First-principles data

crystal  symmetry  case  method  result
Ge5Si3  P3m1  -  GGA-PBE  lattice parameter a 3.986 Å; lattice parameter c 13.09 Å
ordered Ge0.5Si0.5O2  Cmmm  In substituting for Si, on 1 of 4 sublattice sites  GGA-PBEsol  lattice parameter a 6.302 Å; cell length b 6.220 Å; lattice parameter c 2.863 Å; average distance from the dopant site to its 6 nearest neighbors 2.068 Å; per-atom volume change ΔV/V0 7.493 %